ωB97M-V//ωB97X-D3(BJ) gives the gas-phase dissociation InHEt⁻ → InEt + H⁻ (remark: not checked against measurements) an energy change on dissociation at 0 K of 2.00 eV. ωB97M-V//ωB97X-D3(BJ) predicts that the gas-phase dissociation Mo(NtBu)(NMe2)2⁺ → Mo(NMe2)2⁺ + NtBu (remark: not checked against measurements) has an energy change on dissociation at 0 K of 4.76 eV. ωB97M-V//ωB97X-D3(BJ) predicts that ZrOI⁻(g) → ZrO(g) + I⁻(g) (remark: not checked against measurements; spin-contaminated; a ground state's spin is unsure) has an energy change on dissociation at 0 K of 1.99 eV. ωB97M-V//ωB97X-D3(BJ) predicts that loss of I⁺ from gas-phase OsI₂⁺ leaving neutral OsI (remark: not checked against measurements; includes a large, rough spin-orbit shift) has an energy change on dissociation at 0 K of 4.32 eV. ωB97M-V//ωB97X-D3(BJ) gives the gas-phase dissociation SnMe3(vinyl)⁺ → SnMe2(vinyl)⁺ + CH3 (remark: not checked against measurements) an energy change on dissociation at 0 K of 0.65 eV. ωB97M-V//ωB97X-D3(BJ) gives the gas-phase dissociation SnCl2(thf)⁺ → SnCl(thf) + Cl⁺ (thf: tetrahydrofuran) (remark: not checked against measurements) an energy change on dissociation at 0 K of 8.59 eV. ωB97M-V//ωB97X-D3(BJ) predicts that the gas-phase dissociation AlMe2(OAc)⁺ → AlMe(OAc)⁺ + CH3 (remark: not checked against measurements) has an energy change on dissociation at 0 K of 0.77 eV. ωB97M-V//ωB97X-D3(BJ) gives CBr₂I₂⁻(g) → CBr₂I(g) + I⁻(g) (remark: not checked against measurements) an energy change on dissociation at 0 K of 0.52 eV. ωB97M-V//ωB97X-D3(BJ) gives loss of O⁺ from gas-phase VO(NH₂)₂⁺ leaving neutral V(NH₂)₂ (remark: not checked against measurements; unsure, as CCSD(T) disagrees) an energy change on dissociation at 0 K of 12.15 eV. ωB97M-V//ωB97X-D3(BJ) gives the gas-phase dissociation MnMe(CO)4⁺ → Mn(CO)4 + CH3⁺ (remark: not checked against measurements; far from the other functionals; a ground state's spin is unsure) an energy change on dissociation at 0 K of 4.51 eV. ωB97M-V//ωB97X-D3(BJ) gives rearranged NiHBr⁺ → NiH + Br⁺ (gas phase) (remark: not checked against measurements) an energy change on dissociation at 0 K of 6.30 eV. ωB97M-V//ωB97X-D3(BJ) gives the gas-phase dissociation HCOOMe⁺ → O2CH + CH3⁺ (parent molecule: methyl formate) (remark: not checked against measurements) an energy change on dissociation at 0 K of 2.95 eV. ωB97M-V//ωB97X-D3(BJ) gives SbF⁻ formation by gas-phase elimination of atomic Br from SbFBr⁻ (remark: not checked against measurements; a ground state's spin is unsure) an energy change on dissociation at 0 K of 3.13 eV. ωB97M-V//ωB97X-D3(BJ) predicts that the gas-phase dissociation SiMe2(nBu)⁻ → SiMe2⁻ + nBu (remark: not checked against measurements) has an energy change on dissociation at 0 K of 3.11 eV. ωB97M-V//ωB97X-D3(BJ) gives the gas-phase dissociation GaCl(OEt)⁻ → GaCl⁻ + OEt (remark: not checked against measurements; a structure keeps a stray imaginary mode) an energy change on dissociation at 0 K of 3.94 eV. ωB97M-V//ωB97X-D3(BJ) predicts that the gas-phase dissociation 1,3-C4H6⁺ → C2H3⁺ + C2H3 (parent molecule: 1,3-butadiene) (remark: not checked against measurements) has an energy change on dissociation at 0 K of 4.62 eV.